AgNaC<sub>2</sub> (#131); DFT (LDA); hole mass (harmonic mean over directions): 1.179 m_e
SnGaLa (#191); DFT (LDA); reflectance at 589 nm: 60.04 %; refractive index at 589 nm: 3.038; extinction coefficient at 589 nm: 3.756; refractive index at 193 nm: 0.747; extinction coefficient at 193 nm: 2.305
Y2FeC (Immm), spins ferromagnetic; DFT (LDA); calculated band gap: 0.00 eV
Sn<sub>2</sub>PbCaTe<sub>4</sub> (#74), Imma configuration, 46% heteroatomic pairs; DFT-HSE06; energy of formation: -0.69 eV/atom